formula & space group & case & functional & remark & valence band maximum below the vacuum level [eV] \\
\hline
YScCSe & R3m & (11-20) surface, 7.1 Å film & r2SCAN+rVV10 & - & 3.9 \\
Pb4SnS5 & I4/m & (100) surface, 18.6 Å film & DFT (r2SCAN) & doubtful: the cells may differ in a second way, such as a distortion that only some of them made, so their differences needn't come from the stated change & 4.6 \\